DFT results

harmonic transition-state theory on optB88-vdW//rev-vdW-DF2 predicts that CH3CHCHC(CH3)O* dissociation to CH3CCHC(CH3)O* + H* at the (110) surface of molybdenum (remark: the same calculation in rev-vdW-DF2 missed its lab check on barriers) has a log10 of the forward rate constant in s⁻¹ (200 °C) of 10.3, a log10 of the forward rate constant in s⁻¹ (300 °C) of 10.8, a log10 of the forward rate constant in s⁻¹ (400 °C) of 11.2, a log10 of the backward rate constant in s⁻¹ (300 °C, per site at unit coverages) of 3.5 and a log10 of the reaction probability per collision from the gas (300 °C) of 0.0.

harmonic transition-state theory on rev-vdW-DF2 gives the reaction Ru(dmpd)* + O* → Ru(CH3C(CH2)CHC(CH2)CH2)* + OH* on Ru(10-15) (dmpd: 2,4-dimethylpentadienyl) (remark: this method missed its lab check on barriers) a log10 of the forward rate constant in s⁻¹ (200 °C, per site at unit coverages) of -4.3, a log10 of the forward rate constant in s⁻¹ (300 °C, per site at unit coverages) of -1.3, a log10 of the forward rate constant in s⁻¹ (400 °C, per site at unit coverages) of 0.8 and a log10 of the backward rate constant in s⁻¹ (300 °C, per site at unit coverages) of 0.1.